First-principles data

Compound	Symmetry	Method	low-frequency dielectric constant
SrAg2Te2	P-3m1	r2SCAN and r2SCAN+rVV10	12